r2SCAN meta-GGA gives SmRh3B2 (P6/mmm) an energy of formation of -0.75 eV per atom.
r2SCAN meta-GGA gives Ag2 F9 Rb2 (Cm) an energy of formation of -1.74 eV per atom.
r2SCAN+rVV10 gives Co2 Nb1 Pt1 (P4/mmm) an energy of formation of -0.29 eV per atom.
r2SCAN+rVV10 gives KInTe2 (I-42d) an energy of formation of -0.81 eV per atom.
r2SCAN+U predicts that MnFeVO6 (P-421m) has an energy of formation of -1.93 eV per atom.
vdW-DF3-opt2 predicts that MoCl3 (molybdenum trichloride) (P-62m) has an energy of formation of -1.06 eV per atom. Experiment gives MoCl3 (phase not stated) a formation enthalpy of -92.5 kcal/mol, or -1 eV/atom (298 K).
r2SCAN+rVV10 gives Bi2 O4 Sr2 Te1 (I4_1/amd) an energy of formation of -1.91 eV per atom.
DFT (PBE) gives SbOF (antimony(III) oxyfluoride) (Cmcm) an energy of formation of -1.75 eV per atom.